{"formula": "Ta4IrCd3", "sg": "Pmmm", "xc": "DFT (PBEsol)", "atomic volume [A^3/atom]": 17}
{"formula": "TiRhCoCd", "sg": "I-4m2", "case": "in the TiRhCoIn lattice", "xc": "r2SCAN meta-GGA", "average DOS within approximately ±0.4 eV of the Fermi level [states/eV per atom]": 0.413}
{"formula": "Na₂SnBrI₃", "sg": "I4mm", "case": "under 1.5 GPa", "xc": "r2SCANh", "computed band-gap energy [eV]": 1.3}
{"formula": "Co₇In", "sg": "Fm-3m", "xc": "DFT (PBEsol)", "magnetic moment [μB/atom]": 1.3}
{"formula": "Ca2Zn2GeSn", "sg": "P-6m2", "xc": "r2SCAN meta-GGA", "atomic volume [A^3/atom]": 23}
{"formula": "CsRbK2Cl4", "sg": "P2/m", "xc": "rSCAN", "atomic volume [A^3/atom]": 35}
{"formula": "Ba3SrRh2O9", "sg": "P-3m1", "xc": "DFT (PBEsol)", "average DOS within approximately ±0.4 eV of the Fermi level [states/eV per atom]": 0.486, "spin polarization ratio near the Fermi energy [%]": -34.60, "largest single-site spin moment (m_max) [μ_B]": 1.048}
{"formula": "BaCu₂GeS₄", "sg": "I-42m", "xc": "RS-DDH", "computed band-gap energy [eV]": 2.0, "lab value": "BaCu2GeS4 (trigonal): band gap = 2.47 eV"}